When a S-for-O substitution (S_O) in ordered Hf₀.₅Zr₀.₅O₂ in Pc (polar orthorhombic phase, Hf and Zr in alternate (001) planes, charge -1, spin 1/2, on the O site with 1 Hf and 2 Zr at a mean 2.11 Å, about C1 symmetry, nucleus: Zr with 7 O at 2.01 to 2.34 Å, 3.83 Å from the atom with the most spin) is calculated with HSE (remark: hardly checked against measurements for such a metal; much of the isotropic part may be the PAW potential's error; the isotropic part is numerically unsure by about 3 MHz; the orbital term is left out, and may be large; the isotropic part lacks core polarization), the ⁹¹Zr hyperfine interaction tensor eigenvalue closest to zero is 3.61 MHz, the A(⁹¹Zr) principal value (middle in magnitude) is 4.97 MHz and the ⁹¹Zr principal hyperfine coupling constant of largest magnitude is 6.57 MHz.